Computed values

- 5-layer stack of WSe2 in AbA CaC AbA BcB CbC stacking, stacking listed bottom to top, anions in uppercase: LDA (remark: not checked against measurements) lattice constant set equal to that of the freestanding monolayer 3.252 Å, electrostatic potential difference (vacuum above minus vacuum below) -64.5 mV, vertical electric polarisation P_2D (upwards taken as positive) -0.571 pC/m
- stack of α-In2Se3 (fourfold side down), α-In2Se3 (fourfold side down) and α-In2Se3 (fourfold side up) (bottom to top) in AbBcA CaAbC BaCcB stacking, stacking listed bottom to top, anions in uppercase: rev-vdW-DF2 (remark: not checked against measurements) lattice constant set equal to that of the freestanding monolayer 4.057 Å
- a bilayer of α-In2Se3-type Ga2Se3 (fourfold side up) on α-In2Se3-type Ga2Se3 (fourfold side down) sliding from AbBcA BaCcB to AbBcA CbAaC stacking, sites lettered from the bottom, anions in capitals: r²SCAN+rVV10 (remark: not checked against measurements) lattice constant set equal to that of the freestanding monolayer 3.776 Å, magnitude of the electrostatic potential step across a lone α-In2Se3-type Ga2Se3 layer on this lattice 1.285 V, shift in the vacuum electrostatic potential step, Δ(V_above − V_below) -75.5 mV, reversible 2D polarisation P_⊥ (half the absolute change in perpendicular dipole moment per unit area) 0.334 pC/m, energy per unit area required to separate the layers 16.75 meV/Å^2, 2D stiffness coefficient C11 of a single layer 100.3 N/m
- parallel PtSe2 (top)/HfSe2 (bottom) bilayer along the AbC AbC → AbC BcA sliding path, stacking listed bottom to top, anions in uppercase, layers strained to a common in-plane lattice constant: rev-vdW-DF2 (remark: not checked against measurements) lattice parameter a 3.723 Å, shift in the vacuum electrostatic potential step, Δ(V_above − V_below) 47.0 mV, reversible 2D polarisation P_⊥ (half the absolute change in perpendicular dipole moment per unit area) 0.208 pC/m
- 5-layer stack of BN in Ab Ca Bc Ab Ba stacking, stacking listed bottom to top, anions in uppercase: rev-vdW-DF2 (remark: not checked against measurements) lattice constant set equal to that of the freestanding monolayer 2.509 Å, interlayer E_bind (per interface) 21.28 meV/Å^2, electrostatic potential difference (vacuum above minus vacuum below) -421.2 mV, vertical electric polarisation P_2D (upwards taken as positive) -3.729 pC/m
- few-layer MoS2 (N = 4, stacking order AbA BcB CbC BaB), stacking listed bottom to top, anions in uppercase: optB86b-vdW (remark: not checked against measurements) lattice constant set equal to that of the freestanding monolayer 3.161 Å, interlayer E_bind (per interface) 25.25 meV/Å^2, electrostatic potential difference (vacuum above minus vacuum below) -118.8 mV, vertical electric polarisation P_2D (upwards taken as positive) -1.052 pC/m
- AbA/BcB/CaC-stacked 3-layer WS2, stacking listed bottom to top, anions in uppercase: rev-vdW-DF2 (remark: not checked against measurements) lattice constant set equal to that of the freestanding monolayer 3.170 Å, interlayer E_bind (per interface) 22.44 meV/Å^2, electrostatic potential difference (vacuum above minus vacuum below) -122.2 mV, vertical electric polarisation P_2D (upwards taken as positive) -1.082 pC/m
- stack of MoS2, WS2 and WS2 (bottom to top) in AbA BcB AbA stacking, stacking listed bottom to top, anions in uppercase, layers strained to a common in-plane lattice constant: optB86b-vdW (remark: not checked against measurements) lattice parameter a 3.166 Å, interlayer E_bind (per interface) 24.98 meV/Å^2, electrostatic potential difference (vacuum above minus vacuum below) 34.4 mV, vertical electric polarisation P_2D (upwards taken as positive) 0.305 pC/m